Computed values

Q: What does r²SCAN give for Ac3Pt4Ga4 [Immm]?
A: The bulk modulus is 100 GPa.

Task: estimate the r²SCAN result for Zr4Co4Si7 [I4/mmm].
Answer: bulk modulus 188 GPa

Task: estimate the r²SCAN result for Ba2ZnAs2 [Ibam].
Answer: bulk modulus 41 GPa

Q: What does r²SCAN give for Sc3TaN4 [Cmmm]?
A: The bulk modulus is 248 GPa.

Q: What does r2SCAN+rVV10 give for SmCr4Al8 [I4/mmm]?
A: The bulk modulus is 99 GPa.

Q: What does r²SCAN give for Zr3WN6 [Iba2]?
A: The bulk modulus is 155 GPa.

Q: What does r²SCAN give for DyPt3Si2 [C2/m]?
A: The bulk modulus is 180 GPa.

Task: estimate the r²SCAN result for Sc3PdAl3Ge2 [P-62m].
Answer: bulk modulus 109 GPa

Task: estimate the r2SCAN+rVV10 result for SbTeSe4 [P-1].
Answer: bulk modulus 29 GPa

Q: What does r2SCAN+rVV10 give for Mg2GaCr3S8 [R-3m]?
A: The bulk modulus is 89 GPa.

Q: What does r²SCAN give for Mg6CdZnO8 [P4/mmm]?
A: The bulk modulus is 165 GPa.

Task: estimate the r²SCAN result for FeCo4Al [P4/nmm].
Answer: bulk modulus 184 GPa

Q: What does r2SCAN+rVV10 give for KBa2O [Cmme]?
A: The bulk modulus is 7 GPa.

Task: estimate the r²SCAN result for CuAl8 [I4/mmm].
Answer: bulk modulus 99 GPa

Q: What does r²SCAN give for Zr5Al3N [P63/mcm]?
A: The bulk modulus is 120 GPa.

Q: What does r²SCAN give for CsLiTeO4 [I-4]?
A: The bulk modulus is 27 GPa.

Q: What does r²SCAN give for FeSe2 [Pa-3]?
A: The bulk modulus is 124 GPa.
As measured, FeSe2 (marcasite type (ferroselite), Pnnm) has a bulk modulus of 114.1 GPa (single crystal, 298 K, third-order Birch-Murnaghan fit, pressure derivative fixed at 4.6, X-ray diffraction under pressure).

Q: What does r²SCAN give for YMg2Pt [Cmcm]?
A: The bulk modulus is 73 GPa.

Task: estimate the r²SCAN result for Ba16Zn8OsW7O48 [Fm-3m].
Answer: bulk modulus 142 GPa

Task: estimate the r²SCAN result for Ti2AlO [P63/mmc].
Answer: bulk modulus 168 GPa

Task: estimate the r²SCAN result for Sc2NiGa3 [Cm].
Answer: bulk modulus 102 GPa

Q: What does r2SCAN+rVV10 give for Sc4ZrO [C2/m]?
A: The bulk modulus is 84 GPa.

Task: estimate the r²SCAN result for Rb2Ga2Sb2O7 [P-3m1].
Answer: bulk modulus 48 GPa

Q: What does r²SCAN give for RbPO3 [P21/c]?
A: The bulk modulus is 29 GPa.